DFT results

At the r2SCAN level, wurtzite Al<sub>0.75</sub>Sc<sub>0.25</sub>N co-doped with Zn (4.17% of cation sites) and Zr (4.17% of cation sites) (stress-free, Al<sub>32</sub>Sc<sub>12</sub>Zr<sub>2</sub>Zn<sub>2</sub>N<sub>48</sub> SQS supercell, one configuration) (remark: not checked against measurements) shows a cell length a of 3.253 Å and a cell length c of 5.030 Å.
At the ωB97M-V without VV10//ωB97X-D3(BJ) level, gaseous GeH(NMe2)2 (name: bis(dimethylamido)hydridogermanium) shows a magnitude of the dipole moment of 0.70 D.
According to scalar-relativistic r²SCAN, a single gas-phase pair of neutral Na and Ta atoms (lowest electronic state found, positive when Ta carries the partial positive charge) has a dipole moment at R = 0.6 Å of -0.61 D, a dipole moment at R = 0.7 Å of -0.04 D, a dipole moment at R = 0.8 Å of -0.34 D, a dipole moment at R = 0.9 Å of -0.68 D, a dipole moment at R = 1 Å of -0.89 D and a dipole moment at R = 1.1 Å of -1.06 D.
At the PBEsol ΔSCF on HSE06 geometries level, an O atom (bonded to 1 C at 1.39 Å and 1 Si at 1.64 Å with an angle of 104°; bonded to the added C; 2.0 Å into the amorphous SiO2 from the interface at the C face (000-1) of 4H-SiC) at interstitial C (charge -1; spin moment 1 μB; 1.8 Å into the amorphous SiO2 from the interface at the C face (000-1) of 4H-SiC) in a stack of SiO<sub>2</sub> on the polar planes of SiC (4H polytype) (remark: atoms' shifts narrowly missed their lab check; one small model of the interface) shows an O 1s ΔBE, initial-state part (with defect minus without, same atom) of -0.30 eV and a screening part of the defect-induced O 1s core-level shift (same atom, with vs. without the defect) of -0.30 eV.
According to transition-state theory on rev-vdW-DF2//r²SCAN+rVV10, the reaction Ru(EtCp)(NC4H4) → C11H12NRu* + H* (by C-H scission; Ru(EtCp)(NC4H4) = (ethylcyclopentadienyl)(pyrrolyl)ruthenium) at a full inhibitor layer of acetic acid (bound by AcOH → C2H3O2* + ½ H2; 7.6 per nm²), less one molecule per cell, on bare Ru(0001) (1.57 nm² cell, gas at 10 Pa) (remark: not checked against measurements; the top may be a constrained point on the way into the layer; with estimated vibrations) has an Arrhenius activation energy for reaction from the adsorbed state (250 °C) of 1.69 eV, a log k (base 10, k in s⁻¹) for the surface reaction from the adsorbed state at 250 °C of -3.7, a log10(k_−1/s⁻¹) for the reverse step at 250 °C of 8.3 and a log10 of the reactive sticking coefficient at 250 °C of -17.7.
At the HSE06 + Boltzmann transport with a constant mean free path level, orthorhombic Y<sub>2</sub>Ni<sub>2</sub>Sn (Immm) (r²SCAN geometry, a < b < c setting) (remark: the same calculation in r2SCAN missed its lab check; a component's sign depends on the scattering that is assumed) shows a low-field ordinary Hall constant at 295 K for a field applied along the a direction (positive if hole-like) of -4.18 ×10⁻¹⁰ m³/C, a low-field Hall coefficient R<sub>0</sub> for H ∥ b at T = 295 K of -4.08 ×10⁻¹⁰ m³/C, a normal Hall coefficient at 295 K in a weak magnetic field parallel to c (negative for n-type conduction) of 1.32 ×10⁻¹⁰ m³/C and a low-field ordinary Hall constant at 295 K, averaged over field directions (positive if hole-like) of -2.31 ×10⁻¹⁰ m³/C.
According to rev-vdW-DF2//r²SCAN+rVV10, the reaction Zr(NMe2)4 → Zr(NMe2)3* + NMe2* (Zr(NMe2)4 = tetrakis(dimethylamido)zirconium) on pristine Mo(110) (1.12 nm² surface unit cell) (remark: r2SCAN+rVV10 missed its lab check on barriers; a higher saddle may lie on the way) has a TS energy relative to separated reactants of -2.95 eV.
At the PBEsol on HSE06 geometries level, a vacancy of Si in 3C-SiC (F-43m) (3C polytype, charge +1, spin 1/2, about C2v symmetry, nucleus: C with 3 Si at 1.84 to 1.85 Å, with the most spin, mean of 2 alike) (remark: a lower, rearranged state exists; the state is in doubt; may be spin-contaminated) shows an A<sub>iso</sub>(¹³C) of 72.8 MHz, a ¹³C anisotropic hyperfine parameter b (A∥ = a + 2b) of 40.7 MHz and an integrated spin magnetization in the atom's Voronoi volume of 0.473 electrons.
According to r²SCAN-D4//ωB97X-D3(BJ), the gas-phase reaction MoO2Br2 + SiCl(OSiH3)3 → MoO(OSi(OSiH3)3)Br2Cl (second reactant: a molecular model of a chloride; surface modeled: silica) (remark: not checked against measurements; the new group bends back onto the metal, which a surface may not allow) has an enthalpy change from reactants to products at 298 K of -42.8 kJ/mol.
According to r²SCAN ΔSCF on HSE06 geometries, an N atom (bonded to 1 Si at 1.84 Å and 3 Ga at 1.97 to 2.06 Å; 2.4 Å from the defect's centre; 0.3 Å into the GaN from the interface at the N face (000-1) of GaN) at interstitial H (charge -1; 2.0 Å into the GaN from the interface at the N face (000-1) of GaN) in a stack of GaN with SiO<sub>2</sub> films on its polar faces (remark: atoms' shifts narrowly missed their lab check; one small model of the interface) has a N 1s BE shift (reference: mean line position inside defect-free GaN) of -0.50 eV.
At the RPBE//r²SCAN+rVV10 level, hydroxylated monoclinic ZrO<sub>2</sub>(-111) with 4.5×10¹⁴ bridging OH/cm², after adsorbing 6.0×10¹⁴ HF/cm² (surface unit cell of 1.33 nm²) (remark: a rebuilt layer, which a real surface needn't reach) shows a modification-induced vacuum level shift, measured against the potential deep inside the slab of 0.25 eV.
At the r2SCAN level, an O atom (neighbours Ga at 1.89 Å (which has 4 O), Zn at 2.00 Å (4 O), Zn at 2.12 Å (4 O), Zn at 2.13 Å (4 O); 2.41 Å from the defect) at an O vacancy (charge 0; the missing O was bonded to 1 In and 3 Zn; nearest metals In at 1.5 Å, Zn at 2.0 Å, Zn at 2.1 Å, Zn at 2.2 Å and Ga at 3.9 Å) in amorphous InGaZnO<sub>4</sub> (a-InGaZnO<sub>4</sub>) (remark: such values missed their lab check; a learned potential made the glass) shows an oxygen-17 quadrupolar coupling C_Q of 1.29 MHz and a quadrupole asymmetry parameter η of 0.83.